DFT results

DFT-LDA gives the (001) surface of CaMgSi in Pnma (8.2 Å film) (remark: doubtful: it includes the strain energy of another functional's geometry) a surface energy per unit area of 0.98 J/m^2.

PET-OMat-S (machine-learned potential) gives the (112̄0) facet of AlGaAsSb in P3m1 (4.1 Å film) a surface energy per unit area of 0.42 J/m^2.

PET-OMat-S (machine-learned potential) predicts that the (112̄0) facet of InGdN₂ in R3̄m (7.0 Å film) has a surface energy per unit area of 1.42 J/m^2.

BLYP predicts that the (001) facet of CdLi in Fd3̄m (11.3 Å film) (remark: doubtful: it includes the strain energy of another functional's geometry) has a surface energy per unit area of 0.39 J/m^2.

MACE-MPA-0 (machine-learned potential) gives the (112̄0) facet of InAg₂ in R3m (6.1 Å film) a surface energy per unit area of 0.53 J/m^2.

MS2 gives the (100) facet of Al₄GaP₅ in I4̄ (8.6 Å film) (remark: doubtful: it includes the strain energy of another functional's geometry) a surface energy per unit area of 1.69 J/m^2.

DFT (PBE) gives the (100) facet of InFe₂Sb in P2₁ (10.0 Å film) (remark: doubtful: it includes the strain energy of another functional's geometry) a surface energy per unit area of 0.17 J/m^2.

PET-OMat-S (machine-learned potential) gives the (112̄0) facet of AlYO₃ in R3̄c (10.5 Å film) a surface energy per unit area of 1.21 J/m^2.

DFT (PBE) predicts that the (100) facet of InSc₄N₅ in C2/m (4.6 Å film) (remark: doubtful: it includes the strain energy of another functional's geometry) has a surface energy per unit area of 3.35 J/m^2.

revTPSS predicts that the (010) facet of AlInSc₃N₅ in Imm2 (4.5 Å film) (remark: doubtful: it includes the strain energy of another functional's geometry) has a surface energy per unit area of 1.08 J/m^2.

DFT (PBEsol) predicts that the (0001) surface of InCu3O2 in R-3m (13.0 Å film) has a surface energy per unit area of 0.11 J/m^2.

WC gives the (110) facet of bcc K (14.9 Å film) (remark: doubtful: it includes the strain energy of another functional's geometry) a surface energy per unit area of 0.12 J/m^2. Experiment gives K (Im-3m) a mean surface energy of 0.12 J/m².